{"compound": "CaYRh2", "space_group": "P4/mmm", "method": "r²SCAN", "density of states within about 0.2 eV of the Fermi level [states/eV per atom]": 0.353, "mean Fermi velocity [10⁵ m/s]": 8.081}
{"compound": "Sc2FeIn", "space_group": "P4/mmm", "method": "PBEsol+SOC", "density of states within about 0.2 eV of the Fermi level [states/eV per atom]": 0.410}
{"compound": "tantalum molybdenum telluride TaMoTe₄", "space_group": "Pmn2₁", "system": "two-dimensional structure, 1-layer-thick film", "method": "rVV10", "density of states within about 0.2 eV of the Fermi level [states/eV per atom]": 0.350}
{"compound": "(001) V surface", "space_group": "Pm3̄n", "system": "4.1 Å slab", "method": "GGA-PBEsol", "density of states within about 0.2 eV of the Fermi level [states/eV per atom]": 1.861}
{"compound": "Mn-Fe-Co compound Mn₂Fe₅Co", "space_group": "I4mm", "system": "(100) face, 3.9 Å slab", "method": "GGA-PBEsol", "remark": "doubtful", "density of states within about 0.2 eV of the Fermi level [states/eV per atom]": 1.112, "spin polarisation near the Fermi level [%]": -32.40, "largest spin moment on one atom [μB]": 3.336}
{"compound": "Y-Ru-Au compound Y₃Ru₂Au", "space_group": "P4/mmm", "system": "(110) face, 4.8 Å slab", "method": "HISS", "remark": "doubtful", "density of states within about 0.2 eV of the Fermi level [states/eV per atom]": 0.486}
{"compound": "Ti-Ir-Au compound Ti₄IrAu", "space_group": "P4/mmm", "system": "(110) face, 8.6 Å slab", "method": "r2SCAN+SOC", "density of states within about 0.2 eV of the Fermi level [states/eV per atom]": 0.971}
{"compound": "LaFeSi2", "space_group": "R-3m", "method": "r²SCAN", "density of states within about 0.2 eV of the Fermi level [states/eV per atom]": 0.753, "mean Fermi velocity [10⁵ m/s]": 3.509}
{"compound": "titanium ruthenium cobalt silicide Ti₂RuCoSi₂", "space_group": "Pmn2₁", "system": "(100) face, 3.8 Å slab", "method": "HSEsol", "density of states within about 0.2 eV of the Fermi level [states/eV per atom]": 0.552}
{"compound": "lanthanum gallium silicide LaGa₂Si₂", "space_group": "P3̄m1", "method": "GGA-PBEsol", "density of states within about 0.2 eV of the Fermi level [states/eV per atom]": 0.412}
{"compound": "Zr-Ag compound ZrAg₂", "space_group": "I4/mmm", "system": "(100) face, 7.0 Å slab", "method": "LDA", "density of states within about 0.2 eV of the Fermi level [states/eV per atom]": 1.113}
{"compound": "SrAuIn", "space_group": "Pnma", "system": "(100) surface, 15.3 Å film", "method": "r²SCAN", "density of states within about 0.2 eV of the Fermi level [states/eV per atom]": 0.548}
{"compound": "(100) GeLaNNi₂ surface", "space_group": "Cmcm", "system": "5.5 Å slab", "method": "SG4", "density of states within about 0.2 eV of the Fermi level [states/eV per atom]": 0.910}
{"compound": "Co-Ni compound Co₄Ni", "space_group": "Immm", "method": "GAM", "density of states within about 0.2 eV of the Fermi level [states/eV per atom]": 1.107, "spin polarisation near the Fermi level [%]": -77.02, "largest spin moment on one atom [μB]": 1.808}
{"compound": "YPd2Au8", "system": "(100) film, about 7 Å thick (on the ordered crystal's own axes), with Ag for the outermost Au", "method": "rev-vdW-DF2", "remark": "doubtful", "density of states within about 0.2 eV of the Fermi level [states/eV per atom]": 0.420}
{"compound": "HfAg3", "space_group": "P4/nmm", "system": "(100) surface, 6.4 Å film", "method": "r²SCAN", "density of states within about 0.2 eV of the Fermi level [states/eV per atom]": 0.548}
{"compound": "Au-Bi compound Au₂Bi₃", "space_group": "P6₃/mmc", "system": "(0001) face, 6.7 Å slab", "method": "r²SCAN", "remark": "doubtful", "density of states within about 0.2 eV of the Fermi level [states/eV per atom]": 0.801}
{"compound": "hafnium palladium silicide HfPdSi₂", "space_group": "Pmc2₁", "system": "(010) face, 13.9 Å slab", "method": "r2SCAN+rVV10+SOC", "density of states within about 0.2 eV of the Fermi level [states/eV per atom]": 0.562}
{"compound": "In2PSb", "space_group": "P-3m1", "system": "(10-10) surface, 3.4 Å film", "method": "PBEsol+D3(BJ)", "remark": "doubtful", "density of states within about 0.2 eV of the Fermi level [states/eV per atom]": 0.416}
{"compound": "Ca-Ni compound Ca₂Ni", "space_group": "Pnma", "system": "(010) face, 7.9 Å slab", "method": "r²SCAN", "density of states within about 0.2 eV of the Fermi level [states/eV per atom]": 0.790}
{"compound": "calcium gold germanide Ca₅Au₄Ge", "space_group": "P4/mmm", "system": "(110) face, 7.5 Å slab", "method": "HISS", "density of states within about 0.2 eV of the Fermi level [states/eV per atom]": 0.430}
{"compound": "niobium chromium nitride Nb₄CrN₅", "space_group": "I4/m", "method": "HSE06", "density of states within about 0.2 eV of the Fermi level [states/eV per atom]": 0.314, "spin polarisation near the Fermi level [%]": 14.48, "largest spin moment on one atom [μB]": 2.561}
{"compound": "Ru-Rh-Pt compound RuRh₂Pt", "space_group": "I4̄m2", "system": "(100) face, 9.5 Å slab", "method": "GGA-PBEsol", "remark": "doubtful", "density of states within about 0.2 eV of the Fermi level [states/eV per atom]": 1.465}
{"compound": "YScIrZn", "system": "(110) film, about 10 Å thick, with Zr for the outermost Sc", "method": "GGA-PBEsol", "density of states within about 0.2 eV of the Fermi level [states/eV per atom]": 0.730}
{"compound": "Co-Cu compound Co₄Cu", "space_group": "R3̄m", "system": "(101̄1) face, 6.4 Å slab", "method": "GGA-PBEsol", "density of states within about 0.2 eV of the Fermi level [states/eV per atom]": 1.106, "spin polarisation near the Fermi level [%]": -72.05, "largest spin moment on one atom [μB]": 1.864}
{"compound": "NbTe2", "space_group": "P-6m2", "system": "sheet, 3 layers", "method": "r2SCAN+D3(BJ)", "density of states within about 0.2 eV of the Fermi level [states/eV per atom]": 0.940}
{"compound": "Sr2Ir", "system": "(110) film, about 8 Å thick, with Rh for the outermost Ir", "method": "GGA-PBEsol", "density of states within about 0.2 eV of the Fermi level [states/eV per atom]": 0.877}
{"compound": "Pd8SbSe2", "space_group": "C2/m", "system": "(110) surface, 7.7 Å film", "method": "LDA", "density of states within about 0.2 eV of the Fermi level [states/eV per atom]": 0.573}
{"compound": "(110) AgSe₄Te surface", "space_group": "P2/c", "system": "4.0 Å slab", "method": "GGA-PBEsol", "density of states within about 0.2 eV of the Fermi level [states/eV per atom]": 0.274}
{"compound": "lanthanum rhodium selenide La₃RhSe₂", "system": "slab cut parallel to the (001) plane, approximately 9 Å thick, indexed in the ordered unit cell, with Te on the outermost Se sites", "method": "BLYP", "density of states within about 0.2 eV of the Fermi level [states/eV per atom]": 0.820}
{"compound": "Mn-Ni-Ga compound MnNi₃Ga₂", "space_group": "P3̄m1", "system": "(101̄0) face, 7.0 Å slab", "method": "HSE06", "remark": "doubtful: the cells may be in different spin or electronic states, so their differences needn't come from the stated change", "density of states within about 0.2 eV of the Fermi level [states/eV per atom]": 0.205, "spin polarisation near the Fermi level [%]": 22.70}
{"compound": "Ba-Ga-Al compound BaGa₃Al", "space_group": "I4mm", "system": "(100) face, 13.6 Å slab", "method": "HSE06", "remark": "doubtful", "density of states within about 0.2 eV of the Fermi level [states/eV per atom]": 0.374}